gaseous Ta(SiH3NC(CH3)3)(N(CH3)2)3(SiH3) by ωB97X-D3(BJ) → molecular dipole moment 2.22 D
the reaction CH3CH2I* → C2H5* + I* on Ru(0001) precovered with 1.9 (Cp) per nm², 1.59 nm² cell by harmonic transition-state theory on RPBE//rev-vdW-DF2 (remark: any barrier to entering the layer is left out; further bonds break past the saddle) → common logarithm of the reaction probability per surface collision from the gas phase at 300 °C, layer blocking not included -3.5
3-atom Zn cluster on bare C54-TiSi2(001), lowest energy found, reactions with the surface allowed by r²SCAN+rVV10 (remark: this method missed its lab check; it reacts with the surface, and a lower structure may well be missing; the thin slab distorts; the surface is metastable, as it has a lower form) → per-atom energy with the bulk metal as zero 0.01 eV, average energy per atom needed to remove all atoms of the cluster from the surface to vacuum as free atoms 1.67 eV
amorphous oxide with a metal composition of In:Ga:Zn = 5:1:6, O atom (neighbours In at 2.11 Å (which has 5 O), In at 2.17 Å (5 O), In at 2.20 Å (5 O)), non-defective cell, melt-quench realization 6, spectrum broadened by 1 eV, photon energies calibrated using the experimental ZnO peak by r²SCAN with half a core hole (remark: such values missed their lab check; a learned potential made the glass) → leading-edge position of the O K-edge XAS at σ_abs = 0.25 Mb 530.95 eV, O K-edge XAS centroid (528–548 eV) 538.22 eV, photon energy of the 1st of 4 absorption maxima at the oxygen K edge 532.9 eV, O K-edge absorption peak energy (2nd of 4 peaks) 537.0 eV, position of the 3rd of 4 oxygen K-edge X-ray absorption peaks 544.2 eV, photon energy of the 4th of 4 absorption maxima at the oxygen K edge 547.2 eV
Ge on Ga's site with added H near the interface of Al2O3 on cation-terminated In0.5Ga0.5As(001), 3.6 Å deep in In0.5Ga0.5As, from interface 1 at its cation-terminated top (001) face bordering Al2O3 by HISS (remark: one site in one model; a metastable level in HSE06; the same calculation in HSE06 missed its lab check) → defect transition level (+1/0) above E_V of In0.5Ga0.5As 0.35 eV
LaCl3(10-10) facet, reaction La* + PF3(g) → La(PF3)* at a top La atom (originally bonded to 8 Cl), lateral cell area of 1.96 nm² by RPBE//r²SCAN+rVV10 (remark: not checked against measurements) → energy change on ligand uptake 0.08 eV
amorphous In-Ga-Zn oxide (In:Ga:Zn = 10:1:1), In atom (bonded to 5 O at 2.11 to 2.26 Å), defect-free, quenched sample 5 by r²SCAN with semicore states (remark: such values missed their lab check, which had only other elements; a learned potential made the glass) → ¹¹⁵In quadrupolar coupling constant C_Q 168 MHz
m-HfO2, Cu–Sn defect pair (Cu_i–Sn_Hf), charge +3, atom: Sn with 7 O at 2.03 to 2.39 Å, part of the defect by r²SCAN → ground-state Bader charge of Sn 2.57 e
amorphous In-Ga oxide (In:Ga = 1:1), O atom (bonded to 3 In and 1 Ga; 3.70 Å from the defect) at an O vacancy (charge 0; the missing O was bonded to 3 In and 1 Ga; nearest metals In at 1.6 Å, In at 2.0 Å, Ga at 2.4 Å, In at 2.4 Å and In at 3.7 Å) by r²SCAN (remark: not checked against measurements; a learned potential made the glass; with the core hole its sign may differ) → O 1s XPS binding energy shift (initial-state approximation) referenced to the mean of all O sites in the defect-free film 0.19 eV, initial-state chemical shift of the O 1s XPS binding energy from the same atom's defect-free value -0.17 eV
OH-terminated α-cristobalite SiO2(101) with 4.9 single Si-OH groups per nm², band of the antisymmetric C-H stretch of CH2 bonded to two C (one mode per cell) at the reacting site before the step O-Ru(EtCp)* + N2H4 → O-Ru(NHNH2)* + EtCpH (earlier: Ru(EtCp)(dmpd) binds at O-H and loses dmpd as Hdmpd; dmpd = 2,4-dimethylpentadienyl), lateral cell size 1.6 nm² by rev-vdW-DF2 (remark: not checked against measurements) → out-of-plane IR intensity per cell 3.5 km/mol
zinc-blende GaAs (F-43m), As on Ga's site next to interstitial H, net spin 1 μB at charge 0 and 0 μB at charge -1 by HSE (remark: one charge is never the lowest (negative U)) → mass-weighted structural difference ΔQ = (Σ m_i ΔR_i²)^½ between charge states 0 and -1 1.39 amu^½ Å, peak atomic displacement for the 0/-1 charge-state pair 0.05 Å
interstitial N2 in amorphous In-Zn-O (In:Zn = 1:3) by HSE06 (relaxed in HSE06) (remark: a learned potential made the glass; not checked against measurements; a lower hop is often missed; one hop doesn't show how mobile it is; the sites that gave a value needn't be typical) → standard deviation σ over sites neighbouring voids of the smallest energy barrier for N2 to reach another site in one jump in the 0 charge state 0.37 eV